substitutional F at the O site in a-InGaZnO with In:Ga:Zn = 5:1:3, on a host O site, original nearest neighbours Zn (1.91 Å), Zn (1.98 Å), In (2.16 Å) and In (2.23 Å)
functional: r2SCAN
remark: a learned potential made the glass; not checked against measurements; one site in one model; in a larger cell the conduction band may take its electrons
transition level ε(+1/−1) measured down from the CBM: -1.66 eV

reactant-side complex (gas-phase ligand exchange, NbF5 + SiH2Cl2 → NbClF4 + SiH2ClF), singlet state
functional: ωB97X-D3(BJ)
distance between the Si and F atoms that become bonded in the reaction: 2.84 Å
silicon-fluorine bond order from Mayer analysis for the bond that the reaction forms: 0.03

the gas-phase dissociative ionization e⁻ + BF(NH2)2 → B(NH2)2 + F⁺ + 2 e⁻
functional: PBE0-D3(BJ)//ωB97X-D3(BJ)
remark: not checked against measurements
thermodynamic threshold (T = 0 K): 24.44 eV

substitutional F at the O site in a-InGaZnO with In:Ga:Zn = 3:2:1, mean of 3 sites, coordination of the replaced O: 2 In + 2 Ga
functional: HSE06
remark: a learned potential made the glass; not checked against measurements; some of its traps are shallow in r2SCAN, and may ionise in a larger cell
transition level ε(+1/−1) measured down from the CBM: -0.74 eV

W (110), bare, bis(ethylbenzene)molybdenum adsorbed on a full inhibitor layer of aniline (bound by aniline → C6H6N* + ½ H2; 2.0 per nm²), 1.48 nm² supercell
functional: r2SCAN+rVV10
remark: not checked against measurements; a structure isn't fully relaxed
adsorption energy of the intact molecule, negative when bound: -1.20 eV

cyclopentadienyl adsorbates on molybdenum (110), surface cell area 1.12 nm²
functional: optB88-vdW//rev-vdW-DF2
remark: not checked against measurements
average formation energy per adsorbate at a coverage of 0.9 nm⁻², relative to gas-phase CH4 and H2: 3.63 eV
average formation energy per adsorbate at a coverage of 1.8 nm⁻², relative to gas-phase CH4 and H2: 3.63 eV
average formation energy per adsorbate at a coverage of 2.7 nm⁻², relative to gas-phase CH4 and H2: 3.71 eV
average formation energy per adsorbate at a coverage of 3.6 nm⁻², relative to gas-phase CH4 and H2: 3.77 eV

3C-silicon carbide (F-43m), interstitial Cr (Cr_i) diffusion, path: the lowest for long-range travel, charge +1
functional: r2SCAN
remark: not checked against measurements
energy barrier to migration with the cell volume changed hydrostatically by -1.5%: 3.086 eV
energy barrier to migration with the cell volume changed hydrostatically by +1.5%: 2.918 eV
lowest migration barrier over all orientations under -2% biaxial strain in the (001) plane: 3.139 eV
lowest migration barrier over all orientations under +2% biaxial strain in the (001) plane: 2.836 eV
migration energy at -1% strain under uniaxial stress along [110], most favorable orientation: 2.979 eV
migration energy at +1% strain under uniaxial stress along [110], most favorable orientation: 2.907 eV

clean (100) surface of TiN, hexamethyldisilazane adsorbed, 1.16 nm² supercell
functional: r2SCAN+rVV10
shortest H–Ti distance between the molecule and the surface (H in the molecule, Ti in the surface): 2.36 Å
net Bader charge of the adsorbed molecule: -0.10 e

initially bare anatase TiO2(101), after replacing 3.4 O per nm² by 2 F each, reaction O(surface) + 2 HF(g) → 2 F(surface) + H2O(g), 1.16 nm² cell
functional: RPBE//r2SCAN+rVV10
remark: not checked against measurements
mean reaction energy between zero coverage and this coverage: -1.05 eV
mean energy change of the reaction on going from 2.6 nm⁻² to this coverage: -1.04 eV

gas-phase electron-impact dissociative ionization WF5 + e⁻ → F⁺ + WF4 + 2e⁻
functional: r2SCAN-D4//ωB97X-D3(BJ)
remark: not checked against measurements
thermodynamic threshold (T = 0 K): 22.40 eV

sublimation Ga2(C6H14N3)2(Et)4(s) → Ga2(C6H14N3)2(Et)4(g), molecular solid, P-1, 1 f.u. per primitive cell
functional: rev-vdW-DF2
remark: this method missed its lab check on differences between like compounds; this functional's sublimation energies depend on the pseudopotentials
static sublimation energy without vibrational contributions: 160.0 kJ/mol
estimated sublimation enthalpy ΔH_sub at 298 K (static ΔE_sub − 2RT): 155.0 kJ/mol
rigid-molecule static sublimation energy (in-crystal molecular geometry): 164.5 kJ/mol
conformational energy change from the in-crystal to the relaxed gas-phase geometry: -4.6 kJ/mol

the gas-phase dissociative ionization e⁻ + Ag(OH) → Ag + OH⁺ + 2 e⁻
functional: CCSD(T)//ωB97X-D3(BJ)
remark: not checked against measurements
thermodynamic threshold (T = 0 K): 15.31 eV